First-principles data

At the PBE+U level, Gd5Sb2O10Br in C2/m shows a length of lattice vector a of 12.43 Å, a lattice constant b of 5.743 Å, a c of 9.017 Å and an angle between the a and c axes of the conventional cell of 113.6 deg.